Computed values

Crystal & Space group & Functional & Bulk modulus K [GPa] & experiment \\
\hline
HgZnSTe & R3m, rhombohedral & MACE-MPA-0 (machine-learned potential) & 37 & - \\
CuPt-ordered InGaSb$_2$ & - & DFT-PBEsol & 46 & - \\
rutile GeO2 & P42/mnm & PET-OMAD-S (machine-learned potential) & 228 & bulk modulus 259 GPa (tetragonal) \\
CaCdHg$_6$S$_8$ & P$\bar{4}$2m, tetragonal & MACE-MPA-0 (machine-learned potential) & 46 & - \\
MoMnN & P2/c, monoclinic & PET-OMat-S (machine-learned potential) & 160 & - \\
BBiO$_4$ & I$\bar{4}$, tetragonal & AM05 & 33 & - \\
SrAl$_2$ZrO$_6$ & P4/mmm, tetragonal & rigid-ion Morse (force field) & 206 & - \\
aluminum (Al) & - & DFT-PBE & 78 & bulk modulus 75 GPa (293 K) \\